r²SCAN run on Pb2O3 (P21/c), (001) surface, 7.2 Å film finished: surface formation energy = 0.76 J/m2
TM run on A15 Nb3In, molybdenum at the niobium position (Mo(Nb)), site fraction 1/24 finished: DOS within ~0.4 eV of E_F = 1.244 states/eV per atom
r²SCAN run on Rh2Ni2AsP (P4mm) finished: second-order elastic constant C33 = 403.2 GPa, second-order elastic constant C44 = 78.93 GPa, ν_VRH = 0.336, speed of sound (longitudinal, polycrystalline) = 5.859 km s⁻¹, aggregate shear-wave velocity V_S = 2.910 km s⁻¹, θ_D^el = 419.2 K
SevenNet-0 (machine-learned potential) run on Mo2W3Al (Cm) finished: aggregate shear-wave velocity V_S = 1.467 km s⁻¹, θ_D^el = 197.8 K
GGA-PBEsol run on SnSi6C2Ge5 (P1), antimony at the germanium position (Sb(Ge)) (site 1 of 5), site fraction 1/10 finished: energy of substitution = 0.93 eV
PET-MAD-S 1.6 (machine-learned potential) run on potassium pentaselenide (K2Se5) (C2/m) finished: ΔH_f = -0.71 eV/atom
HSE run on NaLiPb2S3 (Cm) finished: Voigt–Reuss–Hill shear modulus = 15.40 GPa, E_VRH = 37.84 GPa, ν_VRH = 0.229, speed of sound (longitudinal, polycrystalline) = 2.998 km s⁻¹, aggregate shear-wave velocity V_S = 1.778 km s⁻¹, θ_D^el = 197.1 K
r²SCAN run on Ba2HfS2Se2 (I4/mmm) finished: cell volume per atom = 28.9 Å³/atom
r²SCAN+D3(BJ) run on MgV2HfO6 (R3), zirconium at the hafnium position (Zr(Hf)), site fraction 1/4 (remark: doubtful: it includes the strain energy of another functional's geometry) finished: energy of substitution = 0.19 eV
r²SCAN run on HfZr2Ga2(1 0 0) slab (P4/mbm), 10.8 Å thick film finished: E_vac − E_F = 3.75 eV
r²SCAN run on Nb2Ni7 (C2/m), vanadium at the niobium position, x_V = 25% (remark: doubtful) finished: cell length b = 7.996 Å, lattice constant c = 6.150 Å
GGA-PBEsol run on RbKBrI(1 1 0) slab (P4/mmm), 3.5 Å thick film finished: IP = 5.66 eV
B1WC run on ScIn2AlN4 (P2/m), neutral vacant indium site (Va(In)) (site 1 of 2), 32 atoms per supercell (remark: doubtful: the moment doesn't fit the electron count, so bands are partly filled on this k-mesh) finished: calculated largest energy gap near the Fermi level = 1.505 eV, calculated HOMO-LUMO energy gap ΔE_HL = 0.000 eV, cell spin magnetic moment = 1.5 μB, maximum site-projected spin moment = 0.216 μB
vdW-DF-cx run on Ca2ZnNAs (P4/mmm) (remark: doubtful: it includes the strain energy of another functional's geometry) finished: ΔH_f = -0.91 eV/atom
HSE run on jimboite (Mn3B2O6), fluorine at the oxygen position (F(O)) (site 2 of 2), site fraction 1/24 (remark: not the ground state) finished: energy of substitution = 2.11 eV
r²SCAN run on ScPd14Zn (P4/mmm) finished: lattice parameter a = 5.532 Å, lattice constant c = 7.846 Å
HSE run on Ba2PdPH(0 1 0) slab (P21/m), 8.8 Å thick film finished: slab thickness d between the centres of the outermost atoms = 7.596 Å, minimum interatomic distance = 1.666 Å
LDA run on Ti4CoBi2 (C2/c), neutral vacant bismuth site (Va(Bi)), 28-atom supercell, referenced to the pure elements (remark: doubtful: it includes the strain energy of another functional's geometry) finished: E_form = 3.38 eV
GGA-PBEsol run on Na3H2I (Immm) (remark: without LO-TO splitting) finished: top zone-centre optical mode = 776 cm⁻¹
r²SCAN run on Ag2SnSiTe4 (Fmm2), neutral silver self-interstitial (Ag(i)), 32-atom supercell, referenced to the pure elements finished: E_form = 1.12 eV
SevenNet-l3i5 (machine-learned potential) run on Sr3Lu4O9 (R32) finished: ΔH_f = -3.30 eV/atom
optB88-vdW run on WMo11 (Immm), neutral Mo vacancy (site 3 of 5), 24-atom cell, Mo-rich (remark: doubtful: it includes the strain energy of another functional's geometry) finished: E_form = 2.78 eV
r²SCAN run on Zr4RhCu3 (R-3m), neutral vacant copper site (Va(Cu)) (next to 6 Cu and 8 Zr), 32 atoms per supercell finished: average outward relaxation of the first-neighbor shell around the defect = -0.001 Å, maximum change in position of a host atom = 0.100 Å
r²SCAN run on CrTiHfN3 (P3m1), (11-20) surface, 6.1 Å film (remark: not the ground state; doubtful: it includes the strain energy of another functional's geometry) finished: surface formation energy = 2.73 J/m2
GW (G0W0@r²SCAN) run on Li4TeSeO8 (P2221) finished: calculated electronic band gap = 4.81 eV
GGA-PBEsol run on Sc2PAs (R-3m), neutral lithium in an interstitial position (Li(i)), 28 atoms per supercell finished: DOS within ~0.4 eV of E_F = 0.161 states/eV per atom
B1WC run on Ba2H3Br (P-3m1), chlorine at the bromine position (Cl(Br)), site fraction 1/9 finished: calculated largest energy gap near the Fermi level = 3.090 eV, calculated HOMO-LUMO energy gap ΔE_HL = 3.090 eV
MS-PBEl run on Sn3S4Se2, neutral S-on-Se antisite in a sheet, 36-atom cell (remark: doubtful) finished: electron affinity = 4.90 eV
HSE run on AgNCO (R-3), iron at the silver position (Fe(Ag)), site fraction 1/6 finished: calculated largest energy gap near the Fermi level = 2.339 eV, calculated HOMO-LUMO energy gap ΔE_HL = 2.339 eV, cell spin magnetic moment = 3 μB, maximum site-projected spin moment = 2.914 μB
r²SCAN run on kesterite BeCu2SnSe4, gallium at the tin position (Ga(Sn)), site fraction 1/4 finished: energy of substitution = -0.61 eV
GGA-PBEsol run on Mg2RhNiSb2 (Ibam) finished: frequency of the lowest Γ-point optical mode (negative values denote imaginary frequencies) = 63.65 cm⁻¹
GGA-PBEsol run on Pb3SnTe4 (R-3m), iodine at the tellurium position (I(Te)) (next to 3 Pb and 3 Sn), site fraction 1/16 finished: energy of substitution = 0.08 eV